r2SCAN run on iridium (Ir) [Fm-3m], unsupported 0.68-nm-thick nanosheet with (110) faces, made, 5 atomic planes, ordered array of 9.5 N adatoms per nm² on the upper surface, at 300 K, current flow in the [1-10] direction (remark: not checked against measurements; the adsorbed layer is unstable against desorbing as molecules; for the clean film: magnetic here, unlike the bulk, perhaps spuriously; for the clean film: functionals differ widely on its moments) finished: ballistic conductance relative to the clean film along the same crystal direction = 0.855
PBEsol on rescaled r²SCAN geometries run on nickel monoaluminide (NiAl) [Pm-3m], unsupported 0.72-nm-thick nanosheet with (100) faces, made, thickness 5 atomic layers, two Al-terminated surfaces, plus an ordered top-side F adlayer, areal density 6.1 at./nm², T = 300 K, I ∥ [010] (remark: not checked against measurements; for the clean film: a slightly lower magnetic state may exist) finished: ballistic conductance relative to the clean film along the same crystal direction = 0.635
RPBE on rescaled r²SCAN geometries run on rhodium metal (Rh) [Fm-3m], unsupported 0.76-nm-thick nanosheet with (100) faces, made, 4 atomic planes, ordered array of 6.9 O adatoms per nm² on the upper surface, at 300 K, current flow in the [001] direction (remark: not checked against measurements; for the clean film: functionals differ widely on its moments) finished: ballistic conductance relative to the clean film along the same crystal direction = 0.688
RPBE on rescaled r²SCAN geometries run on molybdenum (Mo) [Im-3m], unsupported 1.1-nm-thick nanosheet with (100) faces, made, 7 atomic planes, ordered array of 10.1 F adatoms per nm² on the upper surface, at 300 K, current flow in the [011] direction (remark: not checked against measurements; for the clean film: functionals differ widely on its moments) finished: ballistic conductance relative to the clean film along the same crystal direction = 0.790